Simulation summary

r2SCAN+D3(BJ)-ATM gives a neutral Rh-on-Ti antisite in Ti2Rh9Zn (P4/mmm) (48-atom cell) a mean density of states in a window of roughly ±0.4 eV centred on EF of 0.873 states/eV per atom.
PBEsol gives a neutral vacancy on the Zn sublattice (site 2 of 3) in monoclinic SrMg2Zn9 (C2/m, #12) (36-atom cell) a mean density of states in a window of roughly ±0.4 eV centred on EF of 0.300 states/eV per atom.
HSEsol predicts that a neutral vacancy on the Ru sublattice in tetragonal ScRuFe2C (P4/mmm, #123) (30-atom cell) has a mean density of states in a window of roughly ±0.4 eV centred on EF of 0.341 states/eV per atom, a spin polarization near the Fermi level of -25.75 %, a cell spin magnetic moment of 25.33 μB and a largest local spin magnetic moment μ_spin of 2.694 μB.
HISS predicts that a neutral interstitial C atom in tetragonal Pd4Bi3 (I4/mmm, #139) (35-atom cell) has a mean density of states in a window of roughly ±0.4 eV centred on EF of 0.320 states/eV per atom.
HSE06 predicts that a neutral Ta-on-Mo antisite in trigonal Ta2MoSi2C5 (P3m1, #156) (40-atom cell) has a mean density of states in a window of roughly ±0.4 eV centred on EF of 0.313 states/eV per atom.
LDA predicts that NbPd3 (P63/mmc) has a mean density of states in a window of roughly ±0.4 eV centred on EF of 0.545 states/eV per atom.
PBEsol gives Hf substituting for Ca (site 2 of 3) in tetragonal SrCa5Mg4 (P4/mmm, #123) (1 in 20) a mean density of states in a window of roughly ±0.4 eV centred on EF of 0.978 states/eV per atom.
GFN1-xTB (tight binding) gives I substituting for Se (site 2 of 4) in orthorhombic NbW3Se8 (Pmm2, #25) (1 in 16) a mean density of states in a window of roughly ±0.4 eV centred on EF of 0.251 states/eV per atom.
PBEsol gives Hf substituting for Sc in tetragonal ScNbAs (P4/nmm, #129) (1 in 8) a mean density of states in a window of roughly ±0.4 eV centred on EF of 0.562 states/eV per atom.
HSE06 predicts that Al substituting for Sn (4-fold site) in monoclinic MgIr2Sn2 (P2/c, #13) (1 in 12) has a mean density of states in a window of roughly ±0.4 eV centred on EF of 0.307 states/eV per atom.
PBEsol gives tetragonal AgCu2I4 (I-4, #82) a mean density of states in a window of roughly ±0.4 eV centred on EF of 0.685 states/eV per atom.
optB86b-vdW predicts that tetragonal Ru3GeSi2 (P4/mmm, #123) has a mean density of states in a window of roughly ±0.4 eV centred on EF of 0.176 states/eV per atom.
vdW-DF-C09 gives monoclinic PdAu4In (C2/m, #12) a mean density of states in a window of roughly ±0.4 eV centred on EF of 0.316 states/eV per atom.
r2SCAN gives C substituting for N in hexagonal Sc3InN2 (P6_3/mmc, #194) (1 in 12) (remark: doubtful) a mean density of states in a window of roughly ±0.4 eV centred on EF of 0.327 states/eV per atom.
HSE06 gives tetragonal Sr2Ag4SnGe3 (P-4m2, #115) a mean density of states in a window of roughly ±0.4 eV centred on EF of 0.358 states/eV per atom.
PBEsol predicts that a neutral vacancy on the Sc sublattice (next to 3 In, 2 Sc and 3 Te) in hexagonal Sc10In3Te3 (P-62m, #189) (32-atom cell) has a mean density of states in a window of roughly ±0.4 eV centred on EF of 0.853 states/eV per atom.
HSE06 predicts that TiRuIr2O8 (Imm2) has a mean density of states in a window of roughly ±0.4 eV centred on EF of 0.253 states/eV per atom and a ΔE_mix vs. I41md RuIrO4 and I41md TiIrO4 of 17.36 meV per atom.
r2SCAN gives monoclinic La6GeSe5 (C2/m, #12) a mean density of states in a window of roughly ±0.4 eV centred on EF of 0.498 states/eV per atom.
PBEsol gives tetragonal Y2Ni3IrGe4 (P-4m2, #115) a mean density of states in a window of roughly ±0.4 eV centred on EF of 0.477 states/eV per atom.
r2SCAN predicts that orthorhombic WPd3 (Fmmm, #69) has a mean density of states in a window of roughly ±0.4 eV centred on EF of 0.612 states/eV per atom.
vdW-DF-C09 gives a neutral vacancy on the Cr sublattice in cubic Cr2Ru (Fd-3m, #227) (24-atom cell) a mean density of states in a window of roughly ±0.4 eV centred on EF of 0.957 states/eV per atom.
PBEsol gives a neutral Ga vacancy (3-fold site) in YGa6 (P4/nbm) (28-atom cell) a mean density of states in a window of roughly ±0.4 eV centred on EF of 0.311 states/eV per atom.
PBEsol gives Hf substituting for Zr (next to 3 Mg, 3 Sc and 6 Zr) in monoclinic Mg3ScZr2 (C2/m, #12) (1 in 12) a mean density of states in a window of roughly ±0.4 eV centred on EF of 0.911 states/eV per atom.
LDA predicts that orthorhombic lead dioxide (PbO2) (Pnma, #62) has a mean density of states in a window of roughly ±0.4 eV centred on EF of 0.524 states/eV per atom.
optB88-vdW predicts that rhombohedral TaW4S9Te (R3m, #160) has a mean density of states in a window of roughly ±0.4 eV centred on EF of 0.167 states/eV per atom.
HSE12s predicts that Hf substituting for Sc (next to 4 Au and 4 Cu) in trigonal Sc3Au2Cu (P-3m1, #164) (5.56% Hf) has a mean density of states in a window of roughly ±0.4 eV centred on EF of 0.513 states/eV per atom.
r2SCAN+D3(BJ) gives Zn substituting for Ge in monoclinic Sr3Ga2GeSi (C2, #5) (1 in 5) a mean density of states in a window of roughly ±0.4 eV centred on EF of 0.316 states/eV per atom.
LDA predicts that a neutral Ag-on-Te antisite (next to 5 Ag and 1 Bi) in Ag3BiTe4 (C2/m) (24-atom cell) has a mean density of states in a window of roughly ±0.4 eV centred on EF of 0.437 states/eV per atom.
r2SCAN predicts that monoclinic La6Rh10Pt2Ga3As9 (C2, #5) (middle pair) has a mean density of states in a window of roughly ±0.4 eV centred on EF of 0.545 states/eV per atom.
MS-PBEl predicts that Pb substituting for Ge in tetragonal Sr2Pt3Al4Ge (P-4m2, #115) (1 in 4) has a mean density of states in a window of roughly ±0.4 eV centred on EF of 0.474 states/eV per atom.
MN15-L gives S substituting for P in BaPd2P4 (I4/mmm) (1 in 16) a mean density of states in a window of roughly ±0.4 eV centred on EF of 0.235 states/eV per atom.
r2SCAN-L gives orthorhombic YInIr2O7 (Imma, #74) a mean density of states in a window of roughly ±0.4 eV centred on EF of 0.508 states/eV per atom and a ΔE_mix vs. Fd-3m Y2Ir2O7 and Fd-3m In2Ir2O7 of -4.167 meV per atom.